Compound	Symmetry	Theory	net magnetization [μB per atom]
Rb$_4$SnSbI$_3$	P3m1	r2SCAN+rVV10	0.00
BeSb$_2$	P$\bar{3}$m1	r²SCAN	0.00
Fe$_3$NiP$_2$	Pmn2$_1$	GGA-PBE	0.66
NaAlSe$_2$	I4/mcm	GGA-PBE	0.00